Crystal	Case	Functional	Remark	NQCC C_Q for ¹⁷O [MHz]	ηQ
amorphous InGaZnO4	O atom (bonded to 1 In, 1 Ga and 1 Zn; 2.82 Å from the defect) at an O vacancy (charge 0; the missing O was bonded to 2 In and 1 Zn; nearest metals In at 1.8 Å, In at 1.8 Å, Zn at 2.9 Å, Zn at 3.4 Å and Ga at 3.6 Å)	r2SCAN meta-GGA	such values missed their lab check; a learned potential made the glass	3.97	0.75